Simulation summary

Crystal & Space group & Case & Theory & Average distance from each atom to its closest neighbor [angstrom] & Slab thickness d between the centres of the outermost atoms [angstrom] & Minimum atomic pair distance r$_{min}$ [angstrom] \\
\hline
TiVGe$_4$ & F222 & (110) facet, film 8.5 angstroms in thickness & r2SCAN meta-GGA & 2.529 & 7.719 & 2.514 \\